Mg2VCl6 (C2/m); r²SCAN with spin–orbit coupling; orbital moments (spins along [−0.41 0.01 1], V): -0.022 μB; orbital moments (spins along [0.49 −0.01 1], V): -0.022 μB
CsAcMnSe3 (Cmcm); r²SCAN with spin–orbit coupling; orbital moments (spins along [0.06 1 0], Mn): 0.020 μB; orbital moments (spins along [1 0 0], Mn): 0.018 μB